MS1 run on AlIr2HfSr [#119], Zr_Hf defect, 1 in 5 finished: DOS within ~0.4 eV of EF = 0.507 states/eV per atom
HSE run on ZnBeTe2 [#31] finished: theoretical VBM–CBM gap = 2.64 eV
DFT-LDA run on Ta2TiZrN4 [#25], Pb_Ti defect, 1 in 4 (remark: doubtful: it includes the strain energy of another functional's geometry) finished: substitution energy E_sub = 7.41 eV
WC run on LiLa2AuO2Te2 [P-4m2], neutral antisite gold on the tellurium sublattice, 32-atom cell (remark: doubtful: the run may have ended in a false, metastable or unconverged electronic or spin state) finished: total magnetization of the cell = 0.002 μ_B, largest local magnetic moment (spin contribution) = 0.000 μ_B
vdW-DF-cx run on LaCdMg3Sr3 [#107] (remark: doubtful: it includes the strain energy of another functional's geometry) finished: mixing enthalpy with respect to P4/mmm Sr3Mg4La and P4/mmm Sr3Cd4La = 5.643 meV/atom
EAM (force field) run on Ni5PtCo [#160] finished: Voigt–Reuss–Hill shear modulus = 69.09 GPa, isotropic Young's modulus in the Voigt–Reuss–Hill (VRH) scheme = 183.7 GPa, elastic stiffness c11 = 293.9 GPa, elastic stiffness c12 = 135.8 GPa, elastic stiffness c13 = 113.0 GPa, elastic stiffness c33 = 303.4 GPa
r²SCAN run on InTi2N MAX phase, Ba_Ti defect, 1 in 16 finished: DOS within ~0.4 eV of EF = 0.547 states/eV per atom
r²SCAN run on K2HSBr(010) slab [#11], 7.2 Å film finished: specific surface energy = 0.25 J m-2
HSE12s run on Ga4CoRu3La2 [#21] (remark: doubtful: the average over energy may be far from the value at the Fermi level itself, and can even change the other way) finished: DOS within ~0.4 eV of EF = 0.354 states/eV per atom
GGA-PBEsol run on CoC4N2H4Cl2, V_C^× defect in a sheet, 26-atom cell, from the pure elements (remark: doubtful) finished: formation energy = 2.37 eV
BLYP run on Zn2Co2Cr [#139], Co_Cr^× defect, 25-atom cell, from the pure elements (remark: doubtful: it includes the strain energy of another functional's geometry) finished: formation energy = 0.06 eV
r2SCAN+SOC run on Pt2Te(0001) slab [#194], 8.7 Å film finished: vacuum work function = 5.00 eV
r²SCAN run on BaSiTe3 [P-1], (100) surface, 16.9 Å film finished: specific surface energy = 0.12 J m-2
SCAN+rVV10 run on ReKBr6 [#148], Ru_Re defect, 1 in 4 finished: spin polarization near EF = 34.16 %
PET-MAD-S 1.6 (machine-learned potential) run on Pt2S3 [#166], V_S^× defect (site 1 of 3), 30-atom cell, S-rich (remark: doubtful: it includes the strain energy of another functional's geometry) finished: formation energy = 2.10 eV
RPA@r2SCAN run on AuIn [#221] finished: ΔH_mix from the Im-3m end members Au and In = -144.4 meV/atom